compound  system  functional  remark  result
otherwise H-saturated 4H-SiC(0001)  reaction SiH2(g) + CH3* → CH2(SiH3)* (insertion in a surface bond) at a surface Si atom, Si-H at a neighbouring site, 0.98 nm² periodic surface cell  transition-state theory on RPBE//r2SCAN+rVV10  not checked against measurements; a structure isn't fully relaxed  base-10 logarithm of the per-site rate (s⁻¹, per free site) of barrier crossing from the gas at 1 Torr and 1100 °C -0.5; base-10 logarithm of the per-site rate (s⁻¹, per free site) of barrier crossing from the gas at 1 Torr and 1350 °C 0.0; base-10 logarithm of the per-site rate (s⁻¹, per free site) of barrier crossing from the gas at 1 Torr and 1600 °C 0.5
OH-covered a-SiO2 with 4.1 OH sites per nm²  reaction O-H* + Si2H6 → O-SiH2(SiH3)* + H2 (first ligand exchange), in-plane supercell area of 1.45 nm²  transition-state theory on rev-vdW-DF2//r2SCAN+rVV10  r2SCAN+rVV10 missed its lab check on barriers; one patch of a glass that a learned potential made  log10 reaction rate (s⁻¹ per free site, from the gas, 1 Torr, 100 °C) -11.6; log10 reaction rate (s⁻¹ per free site, from the gas, 1 Torr, 200 °C) -9.0; log10 reaction rate (s⁻¹ per free site, from the gas, 1 Torr, 300 °C) -7.3; log10 reaction rate (s⁻¹ per free site, from the gas, 1 Torr, 400 °C) -6.1; log10 k for the surface reaction of the adsorbed reactant (k in s⁻¹, 100 °C) -8.0; log10 k for the surface reaction of the adsorbed reactant (k in s⁻¹, 200 °C) -4.1
H-terminated Si(001)-(2×1)  reaction Ge2H6(g) + H* → GeH3* + GeH4(g) (exchange with a surface group; the molecule's Ge atom gives one of its own H atoms to the leaving group, and takes the surface's) at a surface Si atom, A = 2.36 nm² per surface cell  transition-state theory on r2SCAN+rVV10  not checked against measurements; a lower path may exist  base-10 logarithm of the per-site rate (s⁻¹, per free site) of barrier crossing from the gas at 1 Torr and 400 °C -8.4; base-10 logarithm of the per-site rate (s⁻¹, per free site) of barrier crossing from the gas at 1 Torr and 600 °C -5.8; base-10 logarithm of the per-site rate (s⁻¹, per free site) of barrier crossing from the gas at 1 Torr and 800 °C -4.1; base-10 logarithm of the per-site rate (s⁻¹, per free site) of barrier crossing from the gas at 1 Torr and 1000 °C -2.9; log10 k (s⁻¹) for barrier crossing from the adsorbed state, 400 °C 0.4; log10 k (s⁻¹) for barrier crossing from the adsorbed state, 600 °C 3.4
H-Ge(110) surface with each top Ge atom singly terminated  etch step (*Ge)(*GeH)2GeF + H2O(g) → (*Ge)(*GeH)GeF(OH) + *GeH2 (H2O breaking the Ge-Ge chain bond), simulation cell of 1.36 nm²  transition-state theory on rev-vdW-DF2//r2SCAN+rVV10  r2SCAN+rVV10 missed its lab check on barriers  log10 reaction rate (s⁻¹ per free site, from gas, 1 Torr, 25 °C) -23.1; log10 reaction rate (s⁻¹ per free site, from gas, 1 Torr, 250 °C) -12.2; log10 reaction rate (s⁻¹ per free site, from gas, 1 Torr, 600 °C) -6.2; log₁₀ of the surface reaction rate constant k (s⁻¹) from the adsorbed state at 25 °C -17.8; log₁₀ of the surface reaction rate constant k (s⁻¹) from the adsorbed state at 250 °C -5.3
amorphous Si3N4 surface bearing 4.3 fluorine atoms and 4.3 NH groups per square nanometer  etch step (*N)SiF3 + HCl(g) → *NH + SiClF3(g) (HCl breaking the last Si-N back bond; once the site has reacted with 2 HF), four-coordinate Si site, Si-F = 1.57/1.57/1.58 Å and Si-N = 1.68 Å in the initial state, 1.68 Å bond dissociates, 1.16 nm² periodic cell  transition-state theory on RPBE//r2SCAN+rVV10  r2SCAN+rVV10 missed its lab check on barriers; its edge-sharing tetrahedra may be unusually reactive; one patch of a glass that a learned potential made; one site of one small amorphous model; the reference surface relaxed to a lower form; the surface is metastable, as it has a lower form  log10 reaction rate (s⁻¹ per free site, from gas, 1 Torr, 25 °C) -21.2; log10 reaction rate (s⁻¹ per free site, from gas, 1 Torr, 250 °C) -11.4; log10 reaction rate (s⁻¹ per free site, from gas, 1 Torr, 600 °C) -6.1
H-covered Si(001)-2×1  reaction GaCH3(g) + H* → GaH(CH3)* (insertion in a surface bond) at a surface Ge atom next to Si, 2.36 nm² cell  transition-state theory on rev-vdW-DF2//r2SCAN+rVV10  not checked against measurements  log10 reaction rate (s⁻¹ per free site, from the gas, 1 Torr, 400 °C) 1.2; log10 reaction rate (s⁻¹ per free site, from the gas, 1 Torr, 600 °C) 1.6; log10 reaction rate (s⁻¹ per free site, from the gas, 1 Torr, 800 °C) 2.0; log10 reaction rate (s⁻¹ per free site, from the gas, 1 Torr, 1000 °C) 2.2; log10 k for the surface reaction of the adsorbed reactant (k in s⁻¹, 400 °C) 6.7; log10 k for the surface reaction of the adsorbed reactant (k in s⁻¹, 600 °C) 8.0